DFT results

Crystal & Symmetry & Method & Elastic constant C11 [GPa] & Elastic constant C12 [GPa] & Elastic constant C13 [GPa] & Elastic constant C33 [GPa] & Elastic constant C44 [GPa] \\
\hline
Ba2MgCl6 & P-62m & PET-OMat-S (machine-learned potential) & 52.33 & 28.38 & 24.54 & 62.37 & -69.76 \\